Calculated properties

r²SCAN+rVV10 predicts that Cs2NiTe3 (P21/m) has a bulk modulus B of 19 GPa.
DFT-HSE06 predicts that Co2Cr3O12 (P213) has a computed lowest direct bandgap of 3.07 eV.
r²SCANh predicts that FeNi7O8 (Fm-3m, no. 225) has a mass density of 6.76 g cm⁻³ and an energy relative to competing phases of 31 meV/atom.
DFT-r2SCAN predicts that YBe2AlB12 (C2/c) has a formation energy per atom of -0.18 eV per atom.